We ran DFT-r2SCAN on Zr_Al at the (110) APB in aluminium arsenide (F-43m) (after a lateral shift from the ideal structure, charge state +1) and found that its d<sub>min</sub>(Zr–X) at the site nearest the fault plane, X = any neighboring atom is 2.591 Å and its Zr nearest-neighbour distance far from the fault plane is 2.59 Å.